DFT results

Si$_{40}$O$_{40}$N$_{18}$C$_{10}$H$_{14}$ model of amorphous SiOCN with 11 at.% hydrogen, reaction Si-N + H2O → Si-OH + H-N of one molecule with one Si-N bond, at one 1.73 Å bond picked as typical, with the attacked Si bonded to 2 O, 1 N and 1 C, and the leaving N to 3 Si at angles of 116° and 118° to the bond, at the transition state
functional: r²SCAN+rVV10
remark: the glass is a bond-switching model; the attacked bond doesn't fully break; a higher saddle may lie on the way
partial-Hessian imaginary frequency (remaining host atoms fixed): 562 cm⁻¹
d(Si–N) between the attacked and leaving atoms: 1.88 Å
Si–O_mol distance at the attacked Si: 1.97 Å
interatomic distance between the reacting molecule's O and the migrating H: 1.34 Å
internuclear distance r from the migrating H to the leaving-group N: 1.17 Å

silicon (amorphous, hydrogenated, 10 at.% H, cell formula H$_{12}$Si$_{108}$), reaction Si-Si + HF → Si-F + H-Si of one molecule with one Si-Si bond, at one 2.45 Å bond picked for a low transition state, with the attacked Si bonded to 4 Si, and the leaving Si to 4 Si at angles of 102°, 114° and 118° to the bond, at the transition state
functional: r²SCAN+rVV10
remark: a learned potential made the glass; other bonds change too; the highest of 4 saddles; a higher saddle may lie on the way
partial-Hessian imaginary frequency (remaining host atoms fixed): 1006 cm⁻¹
Si(attacked)–Si(leaving) distance: 2.43 Å
Si–F_mol distance at the attacked Si: 2.85 Å
interatomic distance between the reacting molecule's F and the migrating H: 1.35 Å
internuclear distance r from the migrating H to the leaving-group Si: 3.36 Å

OSG (SiCOH) with one methyl group per Si atom (modeled as Si$_{22}$C$_{22}$O$_{33}$H$_{66}$), reaction Si-O + H2 → Si-H + H-O of one molecule with one Si-O bond, transition state of the attack on Si with 2 O and 2 C neighbours, at one 1.64 Å bond chosen for a low-lying TS, the departing O joined to 2 Si at 137° to the bond
functional: r²SCAN+rVV10
remark: the glass is a bond-switching model
partial-Hessian imaginary frequency (remaining host atoms fixed): 669 cm⁻¹
d(Si–O) between the attacked and leaving atoms: 1.86 Å
Si–H attack distance (target atom to the attacking atom of the molecule): 1.72 Å
H···H distance (attacking atom of the molecule to transferred atom): 1.28 Å
internuclear distance r from the migrating H to the leaving-group O: 1.06 Å

amorphous SiO$_{2}$ (OH/Si = 1/6, modeled as Si$_{36}$O$_{75}$H$_{6}$), reaction Si-O + H2 → Si-H + H-O of one molecule with one Si-O bond, transition structure for scission of a representative 1.61 Å bond in a 157° Si–O–Si bridge, target Si bound to 4 O, departing O to 2 Si
functional: r²SCAN+rVV10
remark: the glass is a bond-switching model
partial-Hessian imaginary frequency (remaining host atoms fixed): 829 cm⁻¹
d(Si–O) between the attacked and leaving atoms: 1.89 Å
Si–H attack distance (target atom to the attacking atom of the molecule): 1.62 Å
H···H distance (attacking atom of the molecule to transferred atom): 1.15 Å
internuclear distance r from the migrating H to the leaving-group O: 1.11 Å

Si$_{36}$N$_{22}$C$_{28}$H$_{54}$ model of a-SiCN:H at 39 at% H, reaction Si-H + HBr → Si-Br + H2 of one molecule with one Si-H bond, at one 1.5 Å bond picked for a low transition state, with the attacked Si bonded to 1 H, 1 N and 2 C, and the leaving H to 1 Si, at the transition state
functional: r²SCAN+rVV10
remark: the glass is a bond-switching model; the highest of 2 saddles
partial-Hessian imaginary frequency (remaining host atoms fixed): 238 cm⁻¹
d(Si–H) between the attacked and leaving atoms: 2.20 Å
Si–Br_mol distance at the attacked Si: 3.97 Å
interatomic distance between the reacting molecule's Br and the migrating H: 2.26 Å
H–H distance between the leaving and transferred atoms: 0.79 Å

P-doped silica glass (PSG, atomic P/Si = 1/8, Si$_{32}$P$_{4}$O$_{74}$ supercell), reaction Si-O + H2O → Si-OH + H-O of one molecule with one Si-O bond, at the saddle point for breaking one 1.62 Å bond between the attacked Si (bonded to 4 O) and the leaving O (bonded to 2 Si, bond angle 132°), selected for its low transition state
functional: r²SCAN+rVV10
remark: the glass is a bond-switching model
partial-Hessian imaginary frequency (remaining host atoms fixed): 1048 cm⁻¹
d(Si–O) between the attacked and leaving atoms: 1.91 Å
Si–O_mol distance at the attacked Si: 1.74 Å
interatomic distance between the reacting molecule's O and the migrating H: 1.19 Å
internuclear distance r from the migrating H to the leaving-group O: 1.25 Å

amorphous SiC:H with a hydrogen content of 42 at.% (simulation cell Si$_{40}$C$_{44}$H$_{60}$), reaction Si-H + HF → Si-F + H2 of one molecule with one Si-H bond, at one 1.48 Å bond picked as typical, with the attacked Si bonded to 1 H and 3 C, and the leaving H to 1 Si, at the transition state
functional: r²SCAN+rVV10
remark: the glass is a bond-switching model
partial-Hessian imaginary frequency (remaining host atoms fixed): 650 cm⁻¹
d(Si–H) between the attacked and leaving atoms: 1.74 Å
Si–F_mol distance at the attacked Si: 2.15 Å
interatomic distance between the reacting molecule's F and the migrating H: 1.33 Å
H–H distance between the leaving and transferred atoms: 0.86 Å

amorphous carbon-doped silicon oxide (SiCOH) with a methyl/Si molar ratio of one third (represented by Si$_{30}$C$_{10}$O$_{55}$H$_{30}$), reaction Si-CH3 + NH3 → Si-NH2 + CH4 of one molecule with one Si-CH3 bond, transition state for one representative 1.83 Å Si–C bond, attacked Si coordinated by 3 O and 1 C, leaving C by 3 H and 1 Si at 108°, 112° and 113° to that bond
functional: r²SCAN+rVV10
remark: the glass is a bond-switching model
partial-Hessian imaginary frequency (remaining host atoms fixed): 1382 cm⁻¹
d(Si–C) between the attacked and leaving atoms: 2.30 Å
Si–N_mol distance at the attacked Si: 1.86 Å
interatomic distance between the reacting molecule's N and the migrating H: 1.27 Å
internuclear distance r from the migrating H to the leaving-group C: 1.41 Å

a-Ta$_{3}$N$_{5}$, reaction Ta-N + H2O → Ta-OH + H-N of one molecule with one Ta-N bond, at one 1.93 Å bond picked for a low transition state and for a low product, with the attacked Ta bonded to 6 N, and the leaving N to 2 Ta at an angle of 145° to the bond, at the transition state
functional: r²SCAN+rVV10
remark: a learned potential made the glass; other bonds change too; the attacked bond doesn't fully break
partial-Hessian imaginary frequency (remaining host atoms fixed): 760 cm⁻¹
d(Ta–N) between the attacked and leaving atoms: 2.02 Å
Ta–O_mol distance at the attacked Ta: 2.58 Å
interatomic distance between the reacting molecule's O and the migrating H: 1.14 Å
internuclear distance r from the migrating H to the leaving-group N: 1.41 Å

silicon-rich hydrogenated amorphous silicon nitride (SiN:H) with 13% H (modelled as Si52N56H16), reaction Si-N + NH3 → Si-NH2 + H-N of one molecule with one Si-N bond, at one 1.75 Å bond picked as typical, with the attacked Si bonded to 4 N, and the leaving N to 3 Si at angles of 118° and 127° to the bond, at the transition state
functional: r²SCAN+rVV10
remark: the glass is a bond-switching model; the attacked bond doesn't fully break; a higher saddle may lie on the way
partial-Hessian imaginary frequency (remaining host atoms fixed): 553 cm⁻¹
d(Si–N) between the attacked and leaving atoms: 2.12 Å
Si–N_mol distance at the attacked Si: 1.92 Å
interatomic distance between the reacting molecule's N and the migrating H: 1.36 Å
internuclear distance r from the migrating H to the leaving-group N: 1.17 Å

Si$_{46}$N$_{32}$C$_{26}$H$_{28}$ model of a-SiCN:H at 21 at% H, reaction Si-N + HF → Si-F + H-N of one molecule with one Si-N bond, at one 1.79 Å bond picked for a low product, with the attacked Si bonded to 1 H and 3 N, and the leaving N to 3 Si at angles of 89° and 120° to the bond, at the transition state
functional: r²SCAN+rVV10
remark: the glass is a bond-switching model; the highest of 2 saddles
partial-Hessian imaginary frequency (remaining host atoms fixed): 304 cm⁻¹
d(Si–N) between the attacked and leaving atoms: 1.83 Å
Si–F_mol distance at the attacked Si: 2.78 Å
interatomic distance between the reacting molecule's F and the migrating H: 0.96 Å
internuclear distance r from the migrating H to the leaving-group N: 2.01 Å

amorphous SiBCN with 8% H (modelled as Si28B24N54C8H10), reaction Si-N + H2 → Si-H + H-N of one molecule with one Si-N bond, at one 1.75 Å bond picked as typical, with the attacked Si bonded to 4 N, and the leaving N to 1 B and 2 Si at angles of 109° and 129° to the bond, at the transition state
functional: r²SCAN+rVV10
remark: the glass is a bond-switching model; the attacked bond doesn't fully break
partial-Hessian imaginary frequency (remaining host atoms fixed): 959 cm⁻¹
d(Si–N) between the attacked and leaving atoms: 1.86 Å
Si–H attack distance (target atom to the attacking atom of the molecule): 2.12 Å
H···H distance (attacking atom of the molecule to transferred atom): 1.02 Å
internuclear distance r from the migrating H to the leaving-group N: 1.24 Å

a-As$_{2}$Se$_{3}$, reaction As-As + H2O → As-OH + H-As of one molecule with one As-As bond, at one 2.48 Å bond picked as typical, with the attacked As bonded to 2 Se and 1 As, and the leaving As to 2 Se and 1 As at angles of 87° and 88° to the bond, at the transition state
functional: r²SCAN+rVV10
remark: a learned potential made the glass; other bonds change too
partial-Hessian imaginary frequency (remaining host atoms fixed): 271 cm⁻¹
As(attacked)–As(leaving) distance: 3.65 Å
As–O_mol distance at the attacked As: 1.99 Å
interatomic distance between the reacting molecule's O and the migrating H: 1.16 Å
internuclear distance r from the migrating H to the leaving-group As: 1.81 Å

porous organosilicate glass (SiCOH) with a CH3:Si ratio of 2:3 (Si$_{27}$C$_{18}$O$_{45}$H$_{54}$ model), reaction Si-CH3 + HCl → Si-Cl + CH4 of one molecule with one Si-CH3 bond, transition state for one representative 1.83 Å Si–C bond, attacked Si coordinated by 3 O and 1 C, leaving C by 3 H and 1 Si at 110°, 111° and 111° to that bond
functional: r²SCAN+rVV10
remark: the glass is a bond-switching model
partial-Hessian imaginary frequency (remaining host atoms fixed): 300 cm⁻¹
d(Si–C) between the attacked and leaving atoms: 2.14 Å
Si–Cl_mol distance at the attacked Si: 2.62 Å
interatomic distance between the reacting molecule's Cl and the migrating H: 1.83 Å
internuclear distance r from the migrating H to the leaving-group C: 1.22 Å

a-SiO$_{2}$, reaction Si-O + H2S → Si-SH + H-O of one molecule with one Si-O bond, at the saddle point for breaking one 1.63 Å bond between the attacked Si (bonded to 4 O) and the leaving O (bonded to 2 Si, bond angle 117°), selected for its low transition state
functional: r²SCAN+rVV10
remark: a learned potential made the glass
partial-Hessian imaginary frequency (remaining host atoms fixed): 886 cm⁻¹
d(Si–O) between the attacked and leaving atoms: 1.84 Å
Si–S_mol distance at the attacked Si: 2.36 Å
interatomic distance between the reacting molecule's S and the migrating H: 1.60 Å
internuclear distance r from the migrating H to the leaving-group O: 1.23 Å

borophosphosilicate glass with three B and two P to 14 Si (modelled as Si28B6P4O75), reaction Si-O + HF → Si-F + H-O of one molecule with one Si-O bond, at one 1.63 Å bond picked for a low transition state, with the attacked Si bonded to 4 O, and the leaving O to 2 Si at an angle of 126° to the bond, at the transition state
functional: r²SCAN+rVV10
remark: the glass is a bond-switching model; the highest of 2 saddles
partial-Hessian imaginary frequency (remaining host atoms fixed): 511 cm⁻¹
d(Si–O) between the attacked and leaving atoms: 1.77 Å
Si–F_mol distance at the attacked Si: 2.01 Å
interatomic distance between the reacting molecule's F and the migrating H: 1.23 Å
internuclear distance r from the migrating H to the leaving-group O: 1.14 Å

a-Si$_{2}$N$_{2}$O, reaction Si-O + H2O → Si-OH + H-O of one molecule with one Si-O bond, transition state of the attack on Si with 3 O and 1 N neighbours, at one 1.63 Å bond chosen for a low-lying TS, the departing O joined to 2 Si at 122° to the bond
functional: r²SCAN+rVV10
remark: a learned potential made the glass; the attacked bond doesn't fully break
partial-Hessian imaginary frequency (remaining host atoms fixed): 1044 cm⁻¹
d(Si–O) between the attacked and leaving atoms: 1.84 Å
Si–O_mol distance at the attacked Si: 1.77 Å
interatomic distance between the reacting molecule's O and the migrating H: 1.22 Å
internuclear distance r from the migrating H to the leaving-group O: 1.22 Å

carbon-bridged OSG (SiCOH) with bridging CH$_{2}$:O = 1:3 (model Si$_{32}$C$_{16}$O$_{48}$H$_{32}$), reaction Si-C + HF → Si-F + H-C of one molecule with one Si-C bond, transition state for one representative 1.86 Å Si–C bond, attacked Si coordinated by 2 O and 2 C, leaving C by 2 H and 2 Si at 107°, 110° and 115° to that bond
functional: r²SCAN+rVV10
remark: the glass is a bond-switching model
partial-Hessian imaginary frequency (remaining host atoms fixed): 483 cm⁻¹
d(Si–C) between the attacked and leaving atoms: 2.15 Å
Si–F_mol distance at the attacked Si: 2.01 Å
interatomic distance between the reacting molecule's F and the migrating H: 1.29 Å
internuclear distance r from the migrating H to the leaving-group C: 1.24 Å

Si$_{42}$C$_{10}$O$_{64}$ model of amorphous silicon oxycarbide containing 9 at.% carbon and no hydrogen, reaction Si-O + NH3 → Si-NH2 + H-O of one molecule with one Si-O bond, transition state for one representative 1.66 Å bond, attacked Si coordinated to 3 O and 1 C, leaving O coordinated to 2 Si at 129° to that bond
functional: r²SCAN+rVV10
remark: the glass is a bond-switching model
partial-Hessian imaginary frequency (remaining host atoms fixed): 117 cm⁻¹
d(Si–O) between the attacked and leaving atoms: 2.50 Å
Si–N_mol distance at the attacked Si: 1.84 Å
interatomic distance between the reacting molecule's N and the migrating H: 1.09 Å
internuclear distance r from the migrating H to the leaving-group O: 1.43 Å

a-ZrO$_{2}$, reaction Zr-O + H2 → Zr-H + H-O of one molecule with one Zr-O bond, at the TS geometry, for one 2.13 Å bond chosen as representative, with 6 O around the Zr under attack and 3 Zr around the leaving O, at 110° and 143° to the bond
functional: r²SCAN+rVV10
remark: a learned potential made the glass; other bonds change too; the attacked bond doesn't fully break
partial-Hessian imaginary frequency (remaining host atoms fixed): 293 cm⁻¹
d(Zr–O) between the attacked and leaving atoms: 2.43 Å
Zr–H attack distance (target atom to the attacking atom of the molecule): 1.98 Å
H···H distance (attacking atom of the molecule to transferred atom): 1.01 Å
internuclear distance r from the migrating H to the leaving-group O: 1.17 Å

amorphous HfAl2O5, reaction Al-O + H2O → Al-OH + H-O of one molecule with one Al-O bond, at one 1.71 Å bond picked for a low transition state, with the attacked Al bonded to 4 O, and the leaving O to 2 Al and 1 Hf at angles of 123° and 128° to the bond, at the transition state
functional: r²SCAN+rVV10
remark: a learned potential made the glass; other bonds change too; the attacked bond doesn't fully break
partial-Hessian imaginary frequency (remaining host atoms fixed): 125 cm⁻¹
d(Al–O) between the attacked and leaving atoms: 1.80 Å
Al–O_mol distance at the attacked Al: 2.27 Å
interatomic distance between the reacting molecule's O and the migrating H: 1.31 Å
internuclear distance r from the migrating H to the leaving-group O: 1.13 Å

a-Na$_{2}$Si$_{2}$O$_{5}$, reaction Na-O + H2O → Na-OH + H-O of one molecule with one Na-O bond, at one 2.2 Å bond picked as typical, with the attacked Na bonded to 6 O, and the leaving O to 1 Si and 3 Na at angles of 93°, 103° and 124° to the bond, at the transition state
functional: r²SCAN+rVV10
remark: a learned potential made the glass; other bonds change too; the attacked bond doesn't fully break
partial-Hessian imaginary frequency (remaining host atoms fixed): 230 cm⁻¹
d(Na–O) between the attacked and leaving atoms: 2.30 Å
Na–O_mol distance at the attacked Na: 2.35 Å
interatomic distance between the reacting molecule's O and the migrating H: 2.23 Å
internuclear distance r from the migrating H to the leaving-group O: 0.97 Å

amorphous carbon hydrogenated to 36 at.% H (model composition C$_{96}$H$_{54}$), reaction C=C + H2O → C(OH)-CH of one molecule with one C=C bond, at one 1.34 Å bond picked as typical, with the attacked C bonded to 1 H and 2 C, and the double bond's other C to 1 H and 2 C at angles of 119° and 121° to the bond, at the transition state
functional: r²SCAN+rVV10
remark: the glass is a bond-switching model
partial-Hessian imaginary frequency (remaining host atoms fixed): 950 cm⁻¹
distance from the attacked C to the double bond's other C: 1.43 Å
C–O_mol distance at the attacked C: 2.14 Å
interatomic distance between the reacting molecule's O and the migrating H: 1.45 Å
distance from the double bond's other C to the transferred H: 1.19 Å

a-CaMgSi$_{2}$O$_{6}$, reaction Mg-O + H2O → Mg-OH + H-O of one molecule with one Mg-O bond, at one 2.01 Å bond picked as typical, with the attacked Mg bonded to 6 O, and the leaving O to 1 Si, 2 Mg and 1 Ca at angles of 100°, 110° and 126° to the bond, at the transition state
functional: r²SCAN+rVV10
remark: a learned potential made the glass; other bonds change too; the attacked bond doesn't fully break
partial-Hessian imaginary frequency (remaining host atoms fixed): 520 cm⁻¹
d(Mg–O) between the attacked and leaving atoms: 2.06 Å
Mg–O_mol distance at the attacked Mg: 1.97 Å
interatomic distance between the reacting molecule's O and the migrating H: 2.85 Å
internuclear distance r from the migrating H to the leaving-group O: 0.98 Å

fluorosilicate glass (SiOF) with 7 atomic percent fluorine (model composition Si$_{36}$F$_{8}$O$_{68}$), reaction Si-F + H2 → Si-H + HF of one molecule with one Si-F bond, at one 1.59 Å bond picked as typical, with the attacked Si bonded to 1 F and 3 O, and the leaving F to 1 Si, at the transition state
functional: r²SCAN+rVV10
remark: the glass is a bond-switching model
partial-Hessian imaginary frequency (remaining host atoms fixed): 833 cm⁻¹
d(Si–F) between the attacked and leaving atoms: 1.99 Å
Si–H attack distance (target atom to the attacking atom of the molecule): 1.67 Å
H···H distance (attacking atom of the molecule to transferred atom): 0.97 Å
internuclear distance r from the migrating H to the leaving-group F: 1.21 Å

a-GeS$_{2}$, reaction Ge-S + HF → Ge-F + H-S of one molecule with one Ge-S bond, transition structure for scission of a representative 2.23 Å bond in a 109° Ge–S–Ge bridge, target Ge bound to 4 S, departing S to 2 Ge
functional: r²SCAN+rVV10
remark: a learned potential made the glass
partial-Hessian imaginary frequency (remaining host atoms fixed): 399 cm⁻¹
d(Ge–S) between the attacked and leaving atoms: 2.57 Å
Ge–F_mol distance at the attacked Ge: 2.06 Å
interatomic distance between the reacting molecule's F and the migrating H: 1.13 Å
internuclear distance r from the migrating H to the leaving-group S: 1.64 Å

a-Al$_{2}$O$_{3}$, reaction Al-O + NH3 → Al-NH2 + H-O of one molecule with one Al-O bond, transition state at one 1.83 Å bond chosen for its low TS energy, attacked Al coordinated by 5 O, leaving O by 3 Al at 118° and 148° to that bond
functional: r²SCAN+rVV10
remark: a learned potential made the glass; other bonds change too
partial-Hessian imaginary frequency (remaining host atoms fixed): 147 cm⁻¹
d(Al–O) between the attacked and leaving atoms: 3.13 Å
Al–N_mol distance at the attacked Al: 1.84 Å
interatomic distance between the reacting molecule's N and the migrating H: 1.70 Å
internuclear distance r from the migrating H to the leaving-group O: 1.01 Å

a-Si$_{4}$O$_{5}$N$_{2}$, reaction Si-N + H2O → Si-OH + H-N of one molecule with one Si-N bond, at one 1.75 Å bond picked for a low transition state, with the attacked Si bonded to 2 O and 2 N, and the leaving N to 3 Si at angles of 115° and 129° to the bond, at the transition state
functional: r²SCAN+rVV10
remark: a learned potential made the glass; the attacked bond doesn't fully break
partial-Hessian imaginary frequency (remaining host atoms fixed): 1096 cm⁻¹
d(Si–N) between the attacked and leaving atoms: 1.93 Å
Si–O_mol distance at the attacked Si: 1.81 Å
interatomic distance between the reacting molecule's O and the migrating H: 1.21 Å
internuclear distance r from the migrating H to the leaving-group N: 1.30 Å

amorphous HfO2, reaction Hf-O + CH3OH → Hf-OCH3 + H-O of one molecule with one Hf-O bond, at one 2.4 Å bond picked for a low transition state, with the attacked Hf bonded to 6 O, and the leaving O to 4 Hf at angles of 88°, 122° and 132° to the bond, at the transition state
functional: r²SCAN+rVV10
remark: a learned potential made the glass; other bonds change too; the attacked bond doesn't fully break
partial-Hessian imaginary frequency (remaining host atoms fixed): 810 cm⁻¹
d(Hf–O) between the attacked and leaving atoms: 2.61 Å
Hf–O_mol distance at the attacked Hf: 2.18 Å
interatomic distance between the reacting molecule's O and the migrating H: 1.22 Å
internuclear distance r from the migrating H to the leaving-group O: 1.22 Å

amorphous SiN:H containing 20 at.% hydrogen (modeled as Si$_{44}$N$_{62}$H$_{26}$), reaction Si-H + CH3OH → Si-OCH3 + H2 of one molecule with one Si-H bond, at one 1.48 Å bond picked as typical, with the attacked Si bonded to 1 H and 3 N, and the leaving H to 1 Si, at the transition state
functional: r²SCAN+rVV10
remark: the glass is a bond-switching model
partial-Hessian imaginary frequency (remaining host atoms fixed): 776 cm⁻¹
d(Si–H) between the attacked and leaving atoms: 1.70 Å
Si–O_mol distance at the attacked Si: 1.97 Å
interatomic distance between the reacting molecule's O and the migrating H: 1.36 Å
H–H distance between the leaving and transferred atoms: 0.89 Å